Simulation summary

Compound  Case  Theory  Remark  Result
bcc-Mo asymmetric 52.2° Σ75 (3 -4 0)/(2 -11 10) grain boundary with F impurities  lowest-energy structure located, 2.69 solutes per nm²  PBEsol + Landauer transport  the same calculation in r2SCAN missed its lab check on pure metals' clean boundaries; the solute changed the boundary's structure; a lower structure may exist  solute contribution to the specific grain boundary resistance 0.134 fΩ m²; resistance–area product (RA) 1.04 fΩ m²; mean electron reflectivity seen from the (3 -4 0) grain 56.2 %; mean electron reflectivity seen from the (2 -11 10) grain 55.5 %; conductance per area from the Landauer formula 0.5370 ×10¹⁵ S/m²
C solute at the (10-12)[1-210] STGB in hcp Ru  interstitial dopant, areal concentration 1.46×10¹⁸ m⁻²  r2SCAN + Landauer transport  this method missed its lab check on pure metals' clean boundaries; may not be converged  solute contribution to the specific grain boundary resistance -0.023 fΩ m²; resistance–area product (RA) 0.521 fΩ m²; mean electron reflection probability 47.6 %; conductance per area from the Landauer formula 0.9134 ×10¹⁵ S/m²
S at the Σ9 (111)/(-1-15)[1-10] asymmetric tilt grain boundary in fcc Cu  substituting for Cu, 1.0 solute atoms per nm²  LAK + Landauer transport  the same calculation in r2SCAN missed its lab check on pure metals' clean boundaries; a lower structure may exist; may not be converged  solute contribution to the specific grain boundary resistance 0.134 fΩ m²; resistance–area product (RA) 0.280 fΩ m²; mean electron reflectivity seen from the (111) grain 23.5 %; mean electron reflectivity seen from the (-1-15) grain 24.2 %; conductance per area from the Landauer formula 0.8534 ×10¹⁵ S/m²
Al substituting for Ru at the Σ5 (210)[001] symmetric tilt grain boundary in CsCl-type RuAl  0.84 solute atoms per nm²  PBEsol + Landauer transport  the same calculation in r2SCAN missed its lab check on pure metals' clean boundaries; may not be converged  solute contribution to the specific grain boundary resistance 0.35 fΩ m²; resistance–area product (RA) 2.05 fΩ m²; mean electron reflection probability 73.2 %; conductance per area from the Landauer formula 0.3580 ×10¹⁵ S/m²
P substituting for Al at the Σ3 (112)[1-10] symmetric tilt grain boundary in CsCl-type NiAl  4.98 solute atoms per nm²  LAK + Landauer transport  the same calculation in r2SCAN missed its lab check on pure metals' clean boundaries; may not be converged  solute contribution to the specific grain boundary resistance 0.283 fΩ m²; resistance–area product (RA) 0.589 fΩ m²; mean electron reflection probability 38.1 %; conductance per area from the Landauer formula 0.6460 ×10¹⁵ S/m²
Mn at the Σ9 symmetric tilt GB in fcc Ir with boundary plane (221) and tilt axis [1-10]  substitutional at Ir site, 1.13 solute atoms/nm²  LDA + Landauer transport  the same calculation in r2SCAN missed its lab check on pure metals' clean boundaries; what a magnetic solute adds depends strongly on the functional; may not be converged  solute contribution to the specific grain boundary resistance 0.033 fΩ m²; resistance–area product (RA) 0.638 fΩ m²; mean electron reflection probability 55.9 %; conductance per area from the Landauer formula 0.8756 ×10¹⁵ S/m²
Si at the Σ3 (111)[1-10] symmetric tilt grain boundary (coherent twin) in fcc Rh  substituting for Rh, 3.2 solute atoms per nm²  r2SCAN + Landauer transport  this method missed its lab check on pure metals' clean boundaries; may not be converged  solute contribution to the specific grain boundary resistance 0.233 fΩ m²; resistance–area product (RA) 0.307 fΩ m²; mean electron reflection probability 40.4 %; conductance per area from the Landauer formula 1.317 ×10¹⁵ S/m²